Calculated properties

* ε-Hf₃N₂(011̄5) surface: DFT (r2SCAN) work function 3.26 eV
* Pd₅Sn₂(112) surface [Ibam]: DFT (r2SCAN) work function 4.64 eV
* Rh₂CuZn₃(110) surface [Cmmm]: r2SCAN+rVV10 work function 4.40 eV
* Ge3Te4 [R-3m], (0001) surface: r2SCAN+D4 work function 4.89 eV
* MgHf₂Ni₉(022̄1) surface [R3̄m]: DFT (r2SCAN) work function 4.35 eV
* Cu6Ge [R-3], (11-20) surface: DFT (r2SCAN) work function 4.41 eV
* GdCo₃Ga₂(202̄1) surface [P6/mmm]: DFT (r2SCAN) work function 4.20 eV
* ThMgPb(114) surface [I4/mmm]: DFT (r2SCAN) work function 3.41 eV
* ScRh3B [Pm-3m], (221) surface: r2SCAN+rVV10 work function 4.50 eV
* ZrPd(111) surface [Cmcm]: DFT (r2SCAN) work function 3.92 eV
* NaCl-type YAs(100) surface: DFT (r2SCAN) work function 3.93 eV
* Nb5Se2S2 [C2/m], (001) surface: DFT (r2SCAN) work function 3.59 eV
* Pd₅SnP(111) surface [P4/mmm]: DFT (r2SCAN) work function 4.72 eV
* SrZnBi₂(105) surface [I4/mmm]: r2SCAN+rVV10 work function 3.71 eV
* Hf3Ta2Ge3 [P63/mcm], (10-12) surface: DFT (r2SCAN) work function 4.14 eV
* Ca₃Pd₂(101̄0) surface [R3̄]: r2SCAN+rVV10 work function 3.04 eV
* Ca₂Au₃As(111) surface [Fmmm]: DFT (r2SCAN) work function 3.94 eV
* Tm₃Pd₄Ge₄(110) surface [Immm]: DFT (r2SCAN) work function 3.60 eV
* Sc₈N₅(0001) surface [R3̄m]: r2SCAN+rVV10 work function 4.37 eV
* MoGe₂(112̄0) surface [P6₂22]: DFT (r2SCAN) work function 4.36 eV
* MgIr4B4 [P42/n], (310) surface: DFT (r2SCAN) work function 5.10 eV
* Hf₅FeSb₂(100) surface [I4/mcm]: DFT (r2SCAN) work function 4.13 eV
* Nb₅Si₄(101) surface [P4₁2₁2]: DFT (r2SCAN) work function 4.69 eV
* K3Mn2O8 [R-3m], (01-18) surface: DFT (r2SCAN) work function 4.81 eV